Computed values

## bare Ru(0001), band of the W-C stretch of C bonded to O and W (2 modes per cell) at the reacting site after the step W(CO)6 → W(CO)5* + CO*, 1.0 nm² cell
r2SCAN+rVV10 results
remark: such values missed their lab check in r2SCAN+rVV10; the product may have lower forms
harmonic wave number of the lowest-energy mode in the band: 389 cm^-1
ν̃_harm of the band's highest-wavenumber component: 411 cm^-1

## hydroxylated α-Al2O3(0001), with 15.3 bridging OH per nm², O atom (in C4H10AlO4; bonded to 2 O) of the adsorbed product of the step O-AlMe(OiPr)* + O3 → O-AlMe(OCMe2-OOOH)* (earlier: AlMe2(OiPr) monomer binds at O-H and loses Me as CH4), coverage 0.73 per nm²
HSE06 ΔSCF on r2SCAN+rVV10 geometries results
remark: its lab check passed, but had no case like this; the product may have lower forms; less sure, as electrons probably drifted into a level that the hole pulls down
binding energy Eb of the oxygen 1s level with respect to the vacuum level of the surface without adsorbates (calibrated to one measured line): 539.06 eV
O 1s binding energy shift relative to the substrate peak: 4.90 eV

## the gas-phase dissociative ionization e⁻ + SnMe3(NiPr2) → SnMe3 + NiPr2⁺ (rearranged) + 2 e⁻
B2GP-PLYP-D3(BJ)//ωB97X-D3(BJ) results
remark: not checked against measurements
thermochemical threshold at 0 K: 7.31 eV

## clean (10-10)-oriented GaN surface, Ga atom (in CH3Ga; bonded to C, and to 2 N and Ga of the surface) of reacted GaMe3 (split into CH3Ga (on Ga and N) and 2 × CH3 (on Ga)), adsorbate coverage of 1.01 per nm²
HSE06 ΔSCF on r2SCAN+rVV10 geometries results
remark: not checked against measurements; other products may be lower
Ga 2p3/2 BE shift vs. Ga with 3 C neighbors in gaseous Me3Ga: 0.00 eV

## (001) face of bare monoclinic ZrO2, ordered monolayer of the carboxylic acid C11H5F17O2 (R-COOH → RCOO* + H*, R = 1H,1H,2H,2H-perfluorodecyl, H* on a surface anion), Γ = 3.73 molecules nm⁻², 1/cell
optB88-vdW on rev-vdW-DF2 geometries results
remark: not checked against measurements; the surface may rebuild to a lower form; includes a rearrangement of the surface
ΔE_rxn per molecule (vs uncoated surface + gas, negative if favourable): -3.49 eV

## the product complex of the gas-phase protolysis ReF6 + N2H4 → Re(NH2NH)F5 + HF, doublet
PW6B95-D3(BJ)//ωB97X-D3(BJ) results
remark: not checked against measurements; spin-contaminated; strong spin-orbit coupling is left out
relative enthalpy ΔH at 298 K (isolated reactants taken as zero): -129.5 kJ mol⁻¹

## ordered Hf0.5Zr0.5O2 (space group Pc), substitutional Ti on the Hf site adjacent to substitutional Y on the Zr site, polar orthorhombic phase, Hf and Zr in alternate (001) planes, charge 0, spin 1/2, about C1 symmetry, nucleus: O with 2 Hf at 2.02 to 2.19 Å and 1 Zr at 2.16 Å, 4.96 Å from the atom with the most spin
r2SCAN on HSE06 geometries results
remark: a lower, rearranged state exists
nuclear quadrupole coupling constant of ¹⁷O: 1.61 MHz
atomic spin population (Voronoi partitioning): 0.030 electrons

## Ni2Si (space group Pnma), diffusion of interstitial Ge, b is the shortest and c the longest lattice vector
r2SCAN results
Q_Bader(Ge), lowest-energy state: 0.21 e
magnetic moment of Ge in the lowest-energy state: 0 Bohr magnetons
relaxation volume in the lowest-energy state: 21.0 Å^3
shortest Ge–Ni interatomic distance in the most stable configuration: 2.32 Å
shortest Ge–Si interatomic distance in the most stable configuration: 2.73 Å

## 2H-AlN, substitutional Ti on the Al site adjacent to H at an interstitial site, charge +1, spin 1/2, about Cs symmetry, nucleus: Al with 4 N at 1.89 to 1.90 Å, 3.2 Å from the atom with the most spin, mean of 2 alike
HSE06 results
remark: this charge is never the stable one; the isotropic part lacks core polarization
principal ²⁷Al hyperfine coupling of smallest magnitude: 2.47 MHz
intermediate-magnitude principal component of A(²⁷Al): 3.30 MHz
principal ²⁷Al hyperfine coupling of largest magnitude: 4.85 MHz

## Sc-doped anatase TiO2 with 2 Sc substituting for Ti and 1 oxygen vacancy per 24 formula units, lowest-energy configuration found, zero stress
PBEsol results
remark: the same calculation in r2SCAN+rVV10 missed its lab check; these methods wrongly put other TiO2 phases below rutile
relative phase energy E − E(rutile): -67.5 meV per formula unit

## CCHCHCO(a) → CCHCHC(a) + O(a) on the Ir(100) facet
harmonic transition-state theory on optB88-vdW//rev-vdW-DF2 results
remark: the same calculation in rev-vdW-DF2 missed its lab check on barriers
log10(k1/s⁻¹), forward step, T = 200 °C: 1.0
log10(k1/s⁻¹), forward step, T = 300 °C: 3.0
log10(k1/s⁻¹), forward step, T = 400 °C: 4.4
common logarithm of the rate constant of the back reaction in s⁻¹ per site, at 300 °C and unit coverages: 4.4

## AlBrCl2 on Al-terminated ZrAl3(110) with the ZrAl₃-type (D0₂₃) structure
detailed balance with unit sticking on RPBE//rev-vdW-DF2 results
remark: the same calculation in rev-vdW-DF2 missed its lab check on binding energies
log10 of the desorption rate constant in s⁻¹ at 200 °C: 3.0
log10 of the desorption rate constant in s⁻¹ at 300 °C: 5.4
log10 of the desorption rate constant in s⁻¹ at 400 °C: 7.1

## a regular Si-Si bond with added F near the interface of SiO2 on Si0.75Ge0.25(001) strained to Si, 1.6 Å into the Si0.75Ge0.25 from interface 1
r2SCAN results
remark: one site in one model; not checked against measurements
energy change upon passivation, with atoms supplied by or released as F2 molecules and the Fermi energy at the center of the Si0.75Ge0.25 bandgap (negative when exothermic): -3.03 eV
energy of passivation by HF with release of 1/2 H2 (exothermic if negative), Fermi level at mid-gap of Si0.75Ge0.25: -0.21 eV

## cubic CaF2, substitutional Au on the Ca site
DD-RSH-CAM results
remark: a further charge may be stable; the carriers may be the host's own; a charge may not be stable; this method missed its lab check
upper limit of the stable charge-state range: 3 e

## CoCp2 adsorbed on bare GaAs(110), coverage 0.74 per nm², intact
r2SCAN+rVV10 results
net QTAIM charge of the adsorbate: 0.17 e
ΔE_vac on adsorption: -1.18 eV
absolute Hirshfeld spin moment of the adsorbate: 0.87 Bohr magnetons

## gas-phase dissociative ionization e⁻ + V(NtBu)Br3 → V(NtBu)Br2 + Br⁺ + 2 e⁻
PBE0-D3(BJ)//ωB97X-D3(BJ) results
remark: not checked against measurements; the double hybrid and the other functionals disagree
thermochemical threshold at 0 K: 14.58 eV